{"formula": "Mn2FeCo5B4", "sg": "Cm, No. 8", "case": "neutral missing Co atom (V_Co) (site 2 of 5), 36 atoms per supercell", "xc": "DFT (r2SCAN)", "DOS near EF (about ±0.4 eV) [states/eV per atom]": 0.489, "DOS spin polarization near EF [%]": -26.70, "net μ_spin per cell [μ_B]": 43.52, "maximum atom-resolved spin moment [μ_B]": 3.033}
{"formula": "BaPd5Au7", "sg": "C2, No. 5", "case": "neutral missing Au atom (V_Au) (next to 7 Au, 1 Ba and 6 Pd), 26 atoms per supercell", "xc": "r2SCAN+SOC", "DOS near EF (about ±0.4 eV) [states/eV per atom]": 0.504}
{"formula": "ZnNi2Se4", "sg": "I41/amd, No. 141", "case": "neutral missing Zn atom (V_Zn), 28 atoms per supercell", "xc": "DFT (LDA)", "DOS near EF (about ±0.4 eV) [states/eV per atom]": 0.625}
{"formula": "CaCu4As2", "sg": "R-3m, No. 166", "case": "Zn substituting for Cu (Zn_Cu) (next to 4 As and 6 Cu), on 1 of 16 sublattice sites", "xc": "GAM", "DOS near EF (about ±0.4 eV) [states/eV per atom]": 0.200}
{"formula": "Ti5Ge3", "sg": "P63/mcm", "case": "Au substituting for Ge, 1 in 12", "xc": "r2SCAN+SOC", "DOS near EF (about ±0.4 eV) [states/eV per atom]": 0.710}
{"formula": "Ti6PdIn", "sg": "Pm-3", "xc": "DFT (PBEsol)", "DOS near EF (about ±0.4 eV) [states/eV per atom]": 1.273}
{"formula": "BaRh2Zn2", "sg": "I4/mmm", "case": "neutral Ba vacancy, 25-atom cell", "xc": "DFT (r2SCAN)", "DOS near EF (about ±0.4 eV) [states/eV per atom]": 0.570}
{"formula": "Ta2NbW4", "sg": "Cm", "xc": "DFT (PBEsol)", "DOS near EF (about ±0.4 eV) [states/eV per atom]": 0.642}